First-principles data

monoclinic BPS2O2 [#5] by PBEsol (remark: doubtful: the cell and its end members may not have kept one structure) => mixing energy relative to BPO4 and BPS4 in the I-4 structure 146.9 meV/atom